First-principles data

Task: estimate the DFT (PBEsol) result for Sr3SiN3 in No. 148.
Answer: mean atomic volume 17.9 Å³ per atom

Task: estimate the HISS result for a Sb-on-Te substitution (Sb_Te) (site 4 of 4) in Mo2WNbTe8 in No. 187 (on 1 of 32 sublattice sites) (remark: doubtful: the cells may differ in a second way, such as a distortion that only some of them made, so their differences needn't come from the stated change).
Answer: electronic density of states near the Fermi level (within about 0.4 eV) 0.290 states/eV per atom

Task: estimate the PBEsol+DMFT result for a neutral Cu vacancy in Co7Cu in Fm-3m (32-atom cell).
Answer: largest persistent d-electron local moment in the paramagnet 1.026 μB and instantaneous d-shell moment (maximum over sites) 1.686 μB

Q: What does optPBE-vdW give for the (110) surface of ReRb2Br6 in No. 225 (11.1 Å thick film) (remark: not the ground state)?
A: The net magnetization is 0.33 μB per atom.

Q: What does rVV10 give for Bi3SbGa2Te9 in Cm?
A: The E_f is -0.16 eV per atom.

Task: estimate the r2SCAN+D3(BJ)-ATM result for an Au-on-K substitution (Au_K) in LaKO2 in No. 194 (on 1 of 8 sublattice sites).
Answer: substitution energy 2.95 eV

Q: What does HISS give for Zn2Ni6Pt in No. 12?
A: The electronic density of states near the Fermi level (within about 0.2 eV) is 0.254 states/eV per atom, the degree of spin polarisation around EF is -16.48 % and the maximum local spin moment is 0.938 μB.

Q: What does r2SCAN+SOC give for neutral antisite vanadium on the Ga sublattice in GaMnV in No. 107 (27 atoms/cell)?
A: The electronic density of states near the Fermi level (within about 0.4 eV) is 0.676 states/eV per atom.

Q: What does PET-OMat-S (machine-learned potential) give for CoCrVNb in No. 139?
A: The vt (polycrystal) is 2.700 km s⁻¹ and the Debye characteristic temperature from elastic data is 380.2 K.

Q: What does DFT (PBEsol) give for a neutral Y interstitial (Y_i) in YBaB12 in No. 225 (56 atoms/cell)?
A: The electronic density of states near the Fermi level (within about 0.4 eV) is 0.124 states/eV per atom.

Task: estimate the ωB97X result for a Cl-on-O substitution (Cl_O) in Cs2TeO2F4 in No. 12 (on 1 of 8 sublattice sites) (remark: doubtful).
Answer: theoretical widest band gap in the vicinity of the Fermi level 6.712 eV

Task: estimate the HISS result for the (001) surface of Bi2SO6 in No. 15 (7.8 Å thick film).
Answer: E_vac − E_VBM 7.53 eV

Q: What does DFT (PBEsol) give for neutral antisite Al on the La sublattice (Al_La) (7-fold site) in AlLa2Si in No. 26 (32 atoms/cell)?
A: The electronic density of states near the Fermi level (within about 0.4 eV) is 0.845 states/eV per atom.

Task: estimate the DFT (PBEsol) result for the (110) surface of SnPd2Tm in No. 225 (4.7 Å thick film).
Answer: specific surface energy 0.87 J m-2

Task: estimate the r2SCAN+rVV10 result for a neutral Se vacancy (next to 3 Ge) in Ge2SbSe3 in P-1 (36-atom cell, from the pure elements).
Answer: formation energy E_f 1.66 eV

Task: estimate the AM05 result for Ni2Ta5Ti in No. 115.
Answer: electronic density of states near the Fermi level (within about 0.4 eV) 0.798 states/eV per atom

Task: estimate the HSE06 hybrid DFT result for AlAgPdY3Mg3 in No. 174.
Answer: theoretical energy gap 0.00 eV

Q: What does r2SCAN meta-GGA give for a Sb-on-Se substitution (Sb_Se) (site 2 of 3) in Cd7Se3Te4 in No. 1 (on 1 of 6 sublattice sites)?
A: The lattice parameter a is 4.521 Å, the lattice parameter b is 7.821 Å, the cell parameter along the c axis is 13.65 Å, the average distance from the dopant site to its 4 nearest neighbors is 2.769 Å and the ΔV_atom/V_atom is 1.284 %.

Task: estimate the r2SCAN meta-GGA result for Zn substituting for V in C15 TaV2 in Fd-3m (1 in 16).
Answer: electronic density of states near the Fermi level (within about 0.4 eV) 0.887 states/eV per atom

Q: What does r2SCAN meta-GGA give for an Y substitutional (Y_Au) in gold in No. 229 (on 1 of 32 sublattice sites)?
A: The electronic density of states near the Fermi level (within about 0.4 eV) is 0.255 states/eV per atom.

Q: What does r2SCAN+SOC give for CuAu3In8 in P422 (remark: doubtful: it includes the strain energy of another functional's geometry)?
A: The E_f is -0.16 eV per atom.

Task: estimate the r2SCAN+rVV10 result for a Ga-on-Cd substitution (Ga_Cd) (next to 1 Se and 5 Te) in ordered CdSe0.5Te0.5 in No. 129 (dopant: Ga, 12.5%).
Answer: electronic density of states near the Fermi level (within about 0.4 eV) 0.164 states/eV per atom

Q: What does DFT (PBEsol) give for a Mo-on-Ni substitution (Mo_Ni) in barium nickelate in No. 186 (on 1 of 6 sublattice sites)?
A: The total spin magnetic moment of the cell is 2 μB and the maximum local spin moment is 1.331 μB.

Task: estimate the SOGGA result for Ni2AlB2 in P2/m.
Answer: mean atomic volume 9.0 Å³ per atom

Q: What does HSE06 hybrid DFT give for the (001) surface of BaSnF6 in Fm-3m (13.6 Å film)?
A: The conduction band minimum below the vacuum level is 2.84 eV.

Task: estimate the HSE06 hybrid DFT result for Bi2Ni3Se2 in No. 12.
Answer: electronic density of states near the Fermi level (within about 0.4 eV) 0.235 states/eV per atom

Q: What does HSE06 hybrid DFT give for neutral interstitial Li (Li_i) in HfGe3O8 in No. 10 (48 atoms per supercell, pure elements as reference) (remark: doubtful: it includes the strain energy of another functional's geometry)?
A: The formation energy E_f is 0.09 eV.

Q: What does PET-MAD-S 1.6 (machine-learned potential) give for ordered WTe1.75S0.25 in No. 6 (remark: doubtful: it includes the strain energy of another functional's geometry)?
A: The enthalpy of mixing ΔH_mix from the Pmn21 end members WTe2 and WS2 is 35.67 meV/atom.

Q: What does HSE06 hybrid DFT give for Bi2MnMgS4Br2 in No. 12 (remark: not the ground state)?
A: The smallest interatomic separation is 2.542 Å.

Q: What does r2SCAN meta-GGA give for the (110) surface of iron(II) fluoride in No. 12 (12.0 Å thick film) (remark: not the ground state; doubtful: it includes the strain energy of another functional's geometry)?
A: The specific surface energy is 0.38 J m-2.

Q: What does r2SCAN meta-GGA give for the (11-20) surface of Au2Sb in No. 194 (6.2 Å thick film)?
A: The electronic density of states near the Fermi level (within about 0.2 eV) is 0.557 states/eV per atom.

Task: estimate the BEEF-vdW result for the (110) surface of SnPd7P2 in No. 69 (7.9 Å thick film).
Answer: electron work function 4.87 eV